Computed values

Compound  Symmetry  System  Functional  Result
tetragonal KNaNdNbO5  P4/nmm, tetragonal  -  r2SCAN+rVV10  K0 87 GPa
MgZnS2  Pna21  -  r2SCAN+rVV10  formation energy from the elements -1.30 eV/atom
osarsite (OsAsS)  P21/c  (10-1) surface  r2SCAN+rVV10  surface formation energy 2.03 J m-2
orthorhombic Ra3SiO  Pnma, orthorhombic  -  HSE06  theoretical VBM–CBM gap 0.79 eV